Calculated properties

Q: What does PBEsol give for Pb2HfSnO6 (Pmm2, no. 25) ((001)-plane biaxial strain: +3.6%, cell clamped out of plane)?
A: The E_strain is 34.61 meV per atom and the average in-plane normal stress (+ tensile, − compressive) is 10.45 GPa.

Task: estimate the PBEsol result for CuPt-ordered In0.5Ga0.5As ((0001)-plane biaxial strain: -1.5%).
Answer: E_strain 5.182 meV per atom and average in-plane normal stress (+ tensile, − compressive) -2.078 GPa

Task: estimate the SevenNet-0 (machine-learned potential) result for Fe4CoNi3 (I4/mmm, no. 139) (uniaxial strain ε = -1.5% along [001]).
Answer: E_strain 0.706 meV per atom and σ_uniaxial (tensile > 0) -1.298 GPa

Q: What does GFN1-xTB (tight binding) give for ordered In0.5Al0.5P (P-4m2, no. 115) (uniaxial strain ε = -2% along [001])?
A: The E_strain is 1.430 meV per atom and the σ_uniaxial (tensile > 0) is -0.942 GPa.

Q: What does PBEsol give for marcasite-type RuSb2 (Pnnm) (-0.75% biaxial strain in the (100) plane)?
A: The E_strain is 1.804 meV per atom and the average in-plane normal stress (+ tensile, − compressive) is -1.803 GPa.

Task: estimate the SevenNet-0 (machine-learned potential) result for Co5Pd (R32) (-1% uniaxial strain along [1-100]).
Answer: E_strain 0.429 meV per atom and σ_uniaxial (tensile > 0) -1.193 GPa

Q: What does PBEsol give for AgHgAsS3 (Cc) (-4.5% biaxial strain in the (001) plane, other dimensions held)?
A: The E_strain is 32.32 meV per atom and the average in-plane normal stress (+ tensile, − compressive) is -5.862 GPa.

Q: What does PET-MAD-S 1.6 (machine-learned potential) give for Si3Ge2C3 (Cmm2, no. 35) ((001)-plane biaxial strain: -0.75%)?
A: The E_strain is 1.291 meV per atom and the average in-plane normal stress (+ tensile, − compressive) is -2.124 GPa.

Q: What does LDA give for PtS2 (P-3m1, no. 164) (uniaxial strain ε = +0.8% along [1-100])?
A: The E_strain is 0.573 meV per atom and the σ_uniaxial (tensile > 0) is 1.440 GPa.

Q: What does PBEsol give for FeCoB2 (Pmc21) (-3.6% biaxial strain in the (001) plane) (remark: doubtful)?
A: The E_strain is 31.43 meV per atom.

Q: What does CHGNet 0.3.0 (machine-learned potential) give for Ti3Co3Si2Ge (P-6, no. 174) ((0001)-plane biaxial strain: +1%)?
A: The E_strain is 1.234 meV per atom and the average in-plane normal stress (+ tensile, − compressive) is 1.369 GPa.

Task: estimate the PBE result for GaAl2N3 (Immm, no. 71) ((001)-plane biaxial strain: +1%).
Answer: E_strain 3.134 meV per atom and average in-plane normal stress (+ tensile, − compressive) 5.742 GPa

Q: What does GFN1-xTB (tight binding) give for ordered Ge0.75Si0.25 (Cm, no. 8) ((001)-plane biaxial strain: -1.5%)?
A: The E_strain is 4.255 meV per atom and the average in-plane normal stress (+ tensile, − compressive) is -1.942 GPa.

Q: What does EAM (force field) give for W2Co2CuAl3 (Pmmm, no. 47) ((100)-plane biaxial strain: +0.75%) (remark: doubtful: it relaxed to a cell whose proportions differ from the given one's by over 8%)?
A: The E_strain is 0.487 meV per atom and the average in-plane normal stress (+ tensile, − compressive) is 0.676 GPa.

Task: estimate the SevenNet-l3i5 (machine-learned potential) result for ordered Ta0.25Nb0.75Se2 (P2/m, no. 10) ((100)-plane biaxial strain: +1%).
Answer: E_strain 1.699 meV per atom and average in-plane normal stress (+ tensile, − compressive) 1.188 GPa

Q: What does PBE give for a 2D form of GaS (strained +3% along both in-plane axes)?
A: The E_strain is 13.58 meV per atom and the mean normal membrane stress (tension positive) is 2.529 N/m.